PdO2F5 [P1], at 0.5 GPa | rev-vdW-DF2 | reflectance at 589 nm: 30.58 % | refractive index at 193 nm: 0.195 | extinction coefficient at 193 nm: 0.793
CdTe (cadmium(II) telluride) [P6₃/mmc], at 4 GPa | r²SCAN | reflectance at 589 nm: 29.49 % | refractive index at 589 nm: 3.317 | extinction coefficient at 589 nm: 0.425 | refractive index at 193 nm: 1.488 | extinction coefficient at 193 nm: 1.864; vs measured: CdTe (F-43m) at ambient pressure: refractive index = 2.74 (at 1550 nm)
Zn₂Cu₄MnMg [P4/mmm] | GGA-PBEsol | reflectance at 589 nm: 70.50 % | refractive index at 589 nm: 1.545 | extinction coefficient at 589 nm: 3.804 | refractive index at 193 nm: 0.927 | extinction coefficient at 193 nm: 1.893
Pt3C [P6322] | r²SCAN | reflectance at 589 nm: 48.66 % | extinction coefficient at 193 nm: 1.982
FeAs (iron monoarsenide) [I4₁md] | MS1 | reflectance at 589 nm: 48.42 % | refractive index at 589 nm: 3.848 | extinction coefficient at 589 nm: 2.518 | refractive index at 193 nm: 1.400 | extinction coefficient at 193 nm: 2.878
TiAl3-type Pd3In [I4/mmm] | r²SCAN | reflectance at 589 nm: 62.73 % | refractive index at 589 nm: 2.404 | extinction coefficient at 589 nm: 3.770 | extinction coefficient at 193 nm: 1.413
MgAl2O4 spinel [Fd-3m], +0.75% uniaxial strain along [111] | GGA-PBEsol | reflectance at 589 nm: 7.977 % | refractive index at 589 nm: 1.787 | extinction coefficient at 589 nm: 0.000 | refractive index at 193 nm: 2.035 | extinction coefficient at 193 nm: 0.212; vs measured: unstrained MgAl2O4 (spinel, Fd-3m): refractive index = 1.718 (at 589 nm)
Cu₃Mg₂Ge [P6₃/mmc] | r²SCAN | reflectance at 589 nm: 62.14 % | refractive index at 589 nm: 3.676 | extinction coefficient at 589 nm: 4.120 | refractive index at 193 nm: 0.870 | extinction coefficient at 193 nm: 1.929
In₅RhEr [P4/mmm] | r²SCAN | reflectance at 589 nm: 61.99 % | refractive index at 589 nm: 2.978 | extinction coefficient at 589 nm: 3.939 | refractive index at 193 nm: 1.143 | extinction coefficient at 193 nm: 2.073
AlGaNSb [Pmn2₁] | HLE17 (remark: doubtful: the cell's symmetry or starting geometry may have kept it from a lower structure) | reflectance at 589 nm: 48.03 % | refractive index at 589 nm: 1.643 | extinction coefficient at 589 nm: 2.379 | refractive index at 193 nm: 1.336 | extinction coefficient at 193 nm: 1.833
Ni₃CoGe₂ [P4mm], +2.4% biaxial strain in the (001) plane | r2SCAN-L | reflectance at 589 nm: 58.32 % | refractive index at 589 nm: 2.822 | extinction coefficient at 589 nm: 3.532 | refractive index at 193 nm: 1.324 | extinction coefficient at 193 nm: 1.882
MoWTi₂S₈ [Pmm2] | rMS-RPBEl | reflectance at 589 nm: 32.75 % | refractive index at 589 nm: 3.528 | refractive index at 193 nm: 1.578 | extinction coefficient at 193 nm: 2.103